Calculated properties

Task: estimate the r2SCAN+rVV10 result for the reaction Si2H6(g) → Si2H5* + H* (dissociative adsorption) at the two atoms of one dimer (bare Ge and bare Ge) on otherwise H-covered Ge(001) with a (2×1) reconstruction (2.56 nm² cell).
Answer: length of the new Si-Ge bond in the product 2.38 Å and length of the new H-Ge bond in the product 1.54 Å